r²SCAN shifted to the HSE06 gap run on Rb2SrCd2O4 (C2/m) finished: theoretical onset above band gap = 0.09 eV, onset of direct absorption at 10 per μm = 3.78 eV, direct absorption at 589 nm = 0.00 per μm, efficiency of an ideal solar cell 0.5 μm thick by direct absorption = 7.6 %
r²SCAN+U run on Tb₂NiMnO₆ (P2₁/c, #14) finished: net moment without 4f moments = 5 μB per formula unit, magnetisation without 4f moments = 0.53 T